First-principles data

reaction HfCl₃(NSi₂H₆)(g) + e⁻ → HfCl₃⁻(g) + NSi₂H₆(g); PBE0-D3(BJ)//ωB97X-D3(BJ) (remark: not checked against measurements); thermodynamic threshold energy at 0 K 3.71 eV
zinc-blende AlAs, Mg(Al) defect, defect charge -1, concentration 1e20 cm⁻³, carrier-phonon scattering not included; r²SCAN + T-matrix and Boltzmann transport (remark: this method missed its lab check on dopants that give free carriers); lattice thermal conductivity at 300 K with defect scattering from the mass difference only 99.9 W/(m K)
clean Ru(0001) vs. amorphous SiO₂ with 4.1 OH/nm², initial uptake of (1,3-cyclohexadiene)(p-cymene)ruthenium after the inhibitor acetylacetone (enol) (100 Pa; a full layer wherever it stays), under 10 Pa of precursor; transition-state theory on rev-vdW-DF2//r²SCAN+rVV10 (no better than guessing on published processes) (remark: this method missed its lab check on sticking probabilities; first steps on ideal surfaces, not a film's selectivity; one patch of a glass that a learned potential made; the limits are for a further step that takes 1 s or no time; the slab has a lower form; this approach missed its lab check on selectivity; uptake on Ru(0001) is rough; uptake on SiO2 may be too low); lower limit of log10 r_uptake(Ru(0001)) − log10 r_uptake(SiO₂) at 150 °C -15.4; lower limit of log10 r_uptake(Ru(0001)) − log10 r_uptake(SiO₂) at 250 °C -12.4; lower limit of log10 r_uptake(Ru(0001)) − log10 r_uptake(SiO₂) at 350 °C -10.3; upper limit of log10 of the uptake rate on Ru(0001) over that on SiO₂ at 150 °C -8.6; upper limit of log10 of the uptake rate on Ru(0001) over that on SiO₂ at 250 °C -4.4; upper limit of log10 of the uptake rate on Ru(0001) over that on SiO₂ at 350 °C -2.3
*Al(CH₃)₃I → *Al(CH₃)₃ + *I over Cu(111); harmonic transition-state theory on rev-vdW-DF2 (remark: this method missed its lab check on barriers; an adsorbate has partly split; only an estimate, as no saddle converged); log10 kf(200 °C) in s⁻¹ 11.7; log10 kf(300 °C) in s⁻¹ 11.9; log10 kf(400 °C) in s⁻¹ 12.0
amorphous 1:2:1 indium-gallium-zinc oxide, O atom (bonded to 1 In, 1 Ga and 1 Zn; 3.47 Å from the defect) at an O vacancy holding one H (charge +1; as H on metal; the missing O was bonded to 2 In and 1 Ga; nearest metals In at 2.0 Å, In at 2.1 Å, Ga at 3.0 Å, In at 3.3 Å and Zn at 3.3 Å); HSE06 on r²SCAN geometries (remark: such values missed their lab check; a learned potential made the glass); ¹⁷O quadrupolar coupling constant C_Q 5.39 MHz
amorphous In-Ga-Zn oxide (In:Ga:Zn = 2:1:2), Zn atom (bonded to 4 O at 1.92 to 1.99 Å), defect-free, quenched sample 1; DFT-r2SCAN (remark: such values missed their lab check; a learned potential made the glass); ⁶⁷Zn NQCC (C_Q) 16.1 MHz; quadrupolar asymmetry parameter ηQ 0.25
polar o-HfO₂ with 6.25% of the cations replaced by Si, (111) layer under equibiaxial strain of -2%, one Hf₃₀Si₂O₆₄ special quasi-random cell, domain-wall-free switching with interchange of spacer and polar sublayers; r²SCAN+rVV10 (remark: not checked against measurements); E_reversed − E_initial (dopants fixed in place) 0.0 meV per formula unit; spontaneous polarization Ps (half the switched charge along c) 44.1 μC cm⁻²; out-of-plane spontaneous polarisation 26.5 μC cm⁻²
HCO_ads → CH_ads + O_ads on aluminum-terminated Al₃Ta(110); harmonic transition-state theory on rev-vdW-DF2 (remark: this method missed its lab check on barriers); log10 kf(200 °C) in s⁻¹ 12.5; log10 kf(300 °C) in s⁻¹ 12.6; log10 kf(400 °C) in s⁻¹ 12.7; base-10 logarithm of the per-site reverse rate constant in s⁻¹ at 300 °C and unit coverages -2.1
bare TiN(100), reaction [CH3O]* + Mo(NtBu)2(NMe2)2 → NMe2* + [CH3O]Mo(NtBu)2(NMe2) (Mo(NtBu)2(NMe2)2 = bis(tert-butylimido)bis(dimethylamido)molybdenum) at a full inhibitor layer of trimethoxy(propyl)silane (bound by Si(nPr)(OMe)3 → SiC5H13O2* + CH3O*; 1.7 per nm²), less one molecule per cell,, 1.78 nm² cell; rev-vdW-DF2//r²SCAN+rVV10 (remark: not checked against measurements; the separated products may be too high); overall reaction energy, separated reactants to separated products 0.37 eV
low-density a-InGaZnO₄ (ρ = 5.24 g/cm³), Ga atom (bonded to 5 O; 2.85 Å from the defect) at an O vacancy holding two H (charge +2; as one H on metal and a hydroxyl; the missing O was bonded to 2 Ga and 2 Zn; nearest metals Ga at 1.8 Å, Ga at 1.9 Å, Zn at 2.6 Å, Zn at 3.4 Å and Zn at 3.6 Å); LAK on r²SCAN geometries (remark: such values missed their lab check; a learned potential made the glass; includes a lasting rearrangement of the glass; the sign means little, as η is near 1); ⁷¹Ga C_Q 21.6 MHz
gas-phase dissociative ionization e⁻ + BMe2(OSiMe3) → BMe(OSiMe3) + CH3⁺ + 2 e⁻; ωB97M-V//ωB97X-D3(BJ) (remark: not checked against measurements); thermodynamic threshold energy at 0 K 14.12 eV
the aqueous cleavage of the Ge-Si bond of GeH3-SiH3 (a cluster model of SiGe) by HF2⁻, 3 further explicit waters, etchant at 1 mol/L, direct path with no adduct; DLPNO-CCSD(T)/CBS//B3LYP-D4 plus ωB97M-V/SMD solvation (remark: this method missed its lab check; the change with temperature is unreliable; ωB97M-V's barriers for Ge and SiGe are far above those from measured etch rates); log10 of the per-bond transition state theory rate in s⁻¹ at 80 °C in 1 M etchant -14.3